Simulation summary

We ran r2SCAN meta-GGA on BaLaCuGaO5 (Cc) and found that its site magnetic moment (max.) is 0.51 μB, its magnetisation μ$_{0M}$ is 0.00 T and its energy of the lowest non-ferromagnetic order relative to the ferromagnetic state is -87 meV per magnetic atom.
When monoclinic Fe$_{2}$Se$_{10}$Sr$_{7}$ (C2/m) is calculated with r2SCAN meta-GGA, the ΔH$_{f}$ is -1.8 eV atom⁻¹.